Calculated properties

Task: estimate the HSE06 result for a Sr-for-Al substitution (Sr(Al)) in AlN (charge-state-specific ground-state geometry) (remark: not checked against measurements).
Answer: min eig(Pij), elastic dipole tensor, q = -1, EF − E_VBM = 0 (positive for expansion) 14.0 eV, second-largest principal value of the elastic dipole tensor Pij at q = -1 with the Fermi level at the valence band edge (positive sign for expansion) 27.4 eV and elastic dipole tensor, max. principal value (q = -1, EF at VBM, > 0 for expansion) 27.4 eV

Task: estimate the HSE06 result for interstitial Ni in monoclinic HfO2 (P21/c) (in the lowest form on its migration path) (remark: not checked against measurements).
Answer: lowest eigenvalue of the elastic dipole tensor in charge state 0 (positive for lattice expansion) 3.3 eV, intermediate principal elastic dipole component, charge 0 (sign convention: positive = expansive) 4.9 eV and maximum eigenvalue of the elastic dipole tensor Pij for q = 0 (positive = expansive) 13.2 eV

Task: estimate the PBEsol result for a complex of a Bi-for-Si substitution and a Si monovacancy (Bi(Si)–V(Si)) in 4H-SiC (most stable configuration on the diffusion path) (remark: a rival form or path lies close; the supercell may bias an open shell's anisotropy; not checked against measurements).
Answer: min eig(Pij), elastic dipole tensor, q = +1, EF − E_VBM = 0 (positive for expansion) -12.0 eV, second-largest principal value of the elastic dipole tensor Pij at q = +1 with the Fermi level at the valence band edge (positive sign for expansion) 3.9 eV and elastic dipole tensor, max. principal value (q = +1, EF at VBM, > 0 for expansion) 13.9 eV

Q: What does r²SCAN give for Zn on Si's site next to interstitial O in diamond cubic Si (Fd-3m) (in its lowest form at each charge)?
A: The min eig(Pij), elastic dipole tensor, q = -1, EF − E_VBM = 0 (positive for expansion) is 0.0 eV, the second-largest principal value of the elastic dipole tensor Pij at q = -1 with the Fermi level at the valence band edge (positive sign for expansion) is 6.2 eV and the elastic dipole tensor, max. principal value (q = -1, EF at VBM, > 0 for expansion) is 16.0 eV.